Ta self-diffusion along the Σ11 (332)[1-10] symmetric tilt grain boundary in bcc Ta
functional: DFT (PBEsol)
remark: the same calculation in r2SCAN missed its lab check
Em of the Ta vacancy along [1-10]: 1.14 eV
Em of the Ta vacancy along [11-3]: 0.55 eV
diffusion barrier of the Ta self-interstitial along [1-10]: 0.66 eV
diffusion barrier of the Ta self-interstitial along [11-3]: 0.73 eV